DFT results

amorphous Si74Mg20P6 oxide
functional: r2SCAN+rVV10
remark: a learned potential made the glass
density (d): 2.366 g/cc
Young's modulus: 68.817 GPa
avg. CN of cations: 4.110
average bond distance: 1.705 Å
formation energy per atom: -2.925 eV per atom

glassy Ga<sub>26</sub>Ge<sub>29</sub>Si<sub>14</sub>Te<sub>31</sub> (at.%)
functional: r2SCAN+rVV10
remark: a learned potential made the glass
density (d): 5.055 g/cc
Young's modulus: 55.553 GPa
mean coordination: 3.617
average bond distance: 2.560 Å
formation energy per atom: -0.020 eV per atom

non-crystalline Fe<sub>67</sub>Zr<sub>15</sub>Cu<sub>6</sub>Si<sub>12</sub> (at.%)
functional: r2SCAN meta-GGA
remark: a learned potential made the glass; some cells are partly ordered
mass per unit volume: 7.13 g/cc

glassy HfO<sub>2</sub>–La<sub>2</sub>O<sub>3</sub>–SrO (70.2 mol% HfO<sub>2</sub>, 19 mol% La<sub>2</sub>O<sub>3</sub>, 10.7 mol% SrO)
functional: r2SCAN+rVV10
remark: a learned potential made the glass
mass per unit volume: 7.80 g/cc

glassy TiO<sub>2</sub>–Bi<sub>2</sub>O<sub>3</sub>–PbO (72.2 mol% TiO<sub>2</sub>, 11.1 mol% Bi<sub>2</sub>O<sub>3</sub>, 16.7 mol% PbO)
functional: r2SCAN+rVV10
remark: a learned potential made the glass
mass per unit volume: 5.85 g/cc

glassy Al<sub>2</sub>O<sub>3</sub>–GeO<sub>2</sub>–TiO<sub>2</sub> (23.5 mol% Al<sub>2</sub>O<sub>3</sub>, 45.7 mol% GeO<sub>2</sub>, 30.9 mol% TiO<sub>2</sub>)
functional: r2SCAN+rVV10
remark: a learned potential made the glass
density (d): 3.838 g/cc
Young's modulus: 105.307 GPa
avg. CN of cations: 4.745
average bond distance: 1.836 Å
formation energy per atom: -2.634 eV per atom

glassy HfO<sub>2</sub>–La<sub>2</sub>O<sub>3</sub>–MgO (72 mol% HfO<sub>2</sub>, 22 mol% La<sub>2</sub>O<sub>3</sub>, 6.1 mol% MgO)
functional: r2SCAN+rVV10
remark: a learned potential made the glass
density (d): 7.912 g/cc
Young's modulus: 113.026 GPa
avg. CN of cations: 6.412
average bond distance: 2.248 Å
formation energy per atom: -3.726 eV per atom

amorphous Fe60P23Co17
functional: r2SCAN meta-GGA
remark: a learned potential made the glass
density (d): 7.228 g/cc
mean coordination: 12.1
average bond distance: 2.546 Å
formation energy per atom: -0.143 eV per atom

glassy Zr<sub>0.55</sub>Al<sub>0.45</sub>O<sub>1.52</sub>N<sub>0.17</sub>
functional: r2SCAN+rVV10
remark: a learned potential made the glass
density (d): 4.705 g/cc
Young's modulus: 150.381 GPa
avg. CN of cations: 5.609
average bond distance: 2.020 Å
formation energy per atom: -3.249 eV per atom

glassy SiO<sub>2</sub>–Na<sub>2</sub>O–P<sub>2</sub>O<sub>5</sub> (78 mol% SiO<sub>2</sub>, 16.5 mol% Na<sub>2</sub>O, 5.5 mol% P<sub>2</sub>O<sub>5</sub>)
functional: r2SCAN+rVV10
remark: a learned potential made the glass
mass per unit volume: 2.34 g/cc

glassy Al<sub>2</sub>O<sub>3</sub>–Na<sub>2</sub>O (65 mol% Al<sub>2</sub>O<sub>3</sub>, 35 mol% Na<sub>2</sub>O)
functional: r2SCAN+rVV10
remark: a learned potential made the glass
mass per unit volume: 2.66 g/cc

glassy HfO<sub>2</sub>–Lu<sub>2</sub>O<sub>3</sub>–Al<sub>2</sub>O<sub>3</sub> (73.4 mol% HfO<sub>2</sub>, 21.5 mol% Lu<sub>2</sub>O<sub>3</sub>, 5.1 mol% Al<sub>2</sub>O<sub>3</sub>)
functional: r2SCAN+rVV10
remark: a learned potential made the glass
density (d): 9.016 g/cc
Young's modulus: 136.765 GPa
avg. CN of cations: 6.199
average bond distance: 2.137 Å
formation energy per atom: -3.703 eV per atom